DFT results

Formula, Space group, Case, Theory, Nearest-neighbor La-N distance (charge state +1) [angstrom], La dopant offset from the lattice site at q = +1 [angstrom], Nearest-neighbor La-N distance (charge state 0) [angstrom], La dopant offset from the lattice site at q = 0 [angstrom]
Al3YN4, Cm, "lanthanum replacing yttrium, atomically ordered alloy", HSE06, 2.19, 0.19, 2.22, 0.04
hexagonal GaN, -, lanthanum replacing gallium, DD-RSH-CAM, 2.24, 0.21, 2.25, 0.03